Calculated properties

r²SCAN on r²SCAN+rVV10 geometries predicts that a surface Rh atom (bonded to 9 Rh, and to W of the adsorbate; 0.1 Å above the adsorbate-free surface's top heavy atom) beside intact adsorbed WF6 on clean Rh(111) surface (adsorbed at an areal density of 1.01/nm²) has a Bader charge of Rh (ground state) of -0.29 e and a Bader charge of Rh (with the core hole, counting its charge) of -0.37 e.